First-principles data

Task: estimate the PBEsol result for randomly placed Zn atoms on Ta sites in Ta [Im-3m] (3.0 per 100 lattice sites).
Answer: typical distance from Zn to the nearest Zn 4.69 Å, typical distance from Zn to the nearest Ta 2.83 Å and typical distance from Ta to the nearest Ta 2.81 Å